First-principles data

Within a fit to the RPA's screening (on r²SCAN's bands), Li4NF (#88) is found to have an inverse range of the screening of 1.22 Å⁻¹.
Within a fit to the RPA's screening (on r²SCAN's bands), alpha-lithium alanate is found to have an inverse range of the screening of 1.13 Å⁻¹.